First-principles data

amorphous InGaO_x (In/Ga = 1/2), In atom (neighbours O at 2.07, 2.09, 2.15, 2.20 and 2.23 Å; nearest metal Ga at 3.18 Å), melt-quench model no. 4, without defects by r2SCAN (remark: not checked against measurements; a learned potential made the glass) => initial-state In 1s binding-energy shift (relative to its element's mean in the defect-free film) 0.05 eV